DFT results

Li4Am(BO3)2 (space group P42/mnm) by r²SCAN → electron effective mass along [001] 0.20 m_0
Sc5Co4Ni (space group P4/mmm) by r²SCAN → average interband ε₂ between 800 and 2500 nm 20